Compound	Symmetry	System	Method	Volume [Å³/atom]
HgPdRbCsI6	I-4m2	-	MACE-MPA-0 (machine-learned potential)	45.6
nickel digermanide (NiGe2)	Cmce	+1% biaxial strain in the (001) plane	r²SCAN	15.0